At the r2SCAN level, migration of the Mo interstitial in sinoite (Si₂N₂O) (path: the lowest for long-range travel along one line, charge +2) (remark: a rival form or path lies close; the supercell may bias an open shell's anisotropy; a doubtful electronic state; not checked against measurements) shows an energy barrier to migration with the cell volume changed hydrostatically by -1.5% of 0.467 eV, an energy barrier to migration with the cell volume changed hydrostatically by +1.5% of 0.480 eV, a migration energy at -2% biaxial strain in the (001) plane of 0.483 eV, a migration energy at +2% biaxial strain in the (001) plane of 0.443 eV, an Em under [100] uniaxial stress at -1% strain of 0.488 eV and an Em under [100] uniaxial stress at +1% strain of 0.459 eV. At the HSE06 level, a Zr atom (bonded to 6 O at 1.96 to 2.52 Å; 1.8 Å from the defect's centre; 2.3 Å into the amorphous Hf0.5Zr0.5O2 from the interface) at an O vacancy (charge +2; 2.7 Å into the amorphous Hf0.5Zr0.5O2 from the interface) in a stack of amorphous Hf₀.₅Zr₀.₅O₂ film on amorphous SiO₂ (remark: one small model of the interface; includes a wider rearrangement of the stack; atoms move off their sites) shows a ground-state intrinsic atomic orbital (IAO) charge on the zirconium atom of 1.62 e. According to r2SCAN, the point defect Siᵢ in HfB₂ (P6/mmm) (remark: not checked against measurements; may not be converged with the cell's size; it pushes an atom of B off its site) has a Si defect formation energy (reference: elemental bulk Si) of 8.57 eV. According to LAK on r²SCAN geometries, MgZnO2 (Pmc21) with Sn on 12.5% of the Zn sites (2.6×10²¹ cm⁻³) (ordered alloy, periodic array of neutral dopants, at the undoped r2SCAN lattice, no spin-orbit coupling) (remark: not checked against measurements) has a calculated undoped band-gap energy Eg0 of 2.852 eV.